Calculated properties

Compound  Case  Theory  Zn–Al distance (2nd to 3rd nearest Al atoms) [Å]  Zn–Al stretching force constant for the 2nd to 3rd nearest Al atoms [eV/Å²]  Zinc–aluminum separation for the 4th to 5th closest neighbouring aluminum atoms [Å]  Bond-stretching force constant k between Zn and its 4th through 5th closest Al atoms [eV/Å²]
wurtzite AlN  Zn_i, charge-neutral  r2SCAN meta-GGA  2.33  8.1  2.45  4.8